Computed values

formula; symmetry; system; theory; remark; result
GeTiO4; P63; -; SCAN; doubtful; hole effective mass (harmonic mean over directions) 2.946 mₑ
B3 AlAs; -; +0.5% biaxial strain parallel to (001); PBE; -; "hole effective mass (harmonic mean over directions) 0.224 mₑ; E(ε) − E(0) 0.367 meV/atom; average in-plane stress (tensile positive) 0.525 GPa"
α-B6O; -; -0.8% [1-100] uniaxial strain; PBEsol; -; mean lateral strain ε_lat 0.127 %
Tl2TaNbO6; P4/mmm; +1% [110] uniaxial strain; PBEsol; -; mean lateral strain ε_lat -0.290 %
SnSi3C4; P-43m; -3.6% uniaxial strain along [111], other dimensions held; HSE06@PBE; -; computed smallest direct gap 2.378 eV
Mg3HgF8; Pmmm; -; PBEsol; -; direction-averaged optical dielectric constant 2.317
Li2TaNbO6; C2; +1% [001] uniaxial strain; PET-MAD-S 1.6 (machine-learned potential); -; cell volume per atom 12 A^3/atom
half-Heusler NbFeBi; F-43m; -; PBEsol; -; "lowest zone-center optical phonon frequency (negative if imaginary) 181.9 cm-1; direction-averaged optical dielectric constant 26.20; n_avg (long-wavelength limit, mean over directions) 5.119; n_e − n_o 0.000"
MgZnGe4O10; Amm2; -; PBE; -; Debye characteristic temperature from elastic data 543.7 K
Cr3Co3Ir2; P-6m2; +1.6% biaxial strain in the (0001) plane; PET-MAD-S 1.6 (machine-learned potential); -; "E(ε) − E(0) 7.217 meV/atom; average in-plane stress (tensile positive) 5.900 GPa"
orthorhombic Sb2Se3; Pnma; -0.75% biaxial strain parallel to (100); MACE-MPA-0+D3(BJ) (machine-learned potential); -; "E(ε) − E(0) 0.564 meV/atom; average in-plane stress (tensile positive) -0.444 GPa"
CuZn2O3; P3m1; -; revPBE+D3; doubtful; DOS near E_F (about ±0.4 eV) 0.489 states/eV per atom
TaRuCN; P4/mmm; -; PBE; -; "DOS near E_F (about ±0.2 eV) 0.682 states/eV per atom; average band velocity magnitude at E_F 3.882 10⁵ m/s"
BaIn2SiGe; I4mm; -; r2SCAN; doubtful: it includes the strain energy of another functional's geometry; E_form -0.3 eV atom⁻¹
AuCu3Sn4; P2/m; -; PBEsol; -; "lattice constant a 5.136 Å; b 4.195 Å; unit-cell parameter c 7.200 Å; mass per unit volume 9.231 g cm⁻³; mean nearest-neighbour distance 2.616 Å; cell angle beta (conventional cell) 90.24 deg"
MgBeSe2; P63mc; -; PET-MAD-S 1.6 (machine-learned potential); -; "Hill shear modulus 27.04 GPa; VRH Young's modulus 69.53 GPa; single-crystal elastic constant C11 89.06 GPa; single-crystal elastic constant C12 33.01 GPa; single-crystal elastic constant C13 29.79 GPa; single-crystal elastic constant C33 128.9 GPa"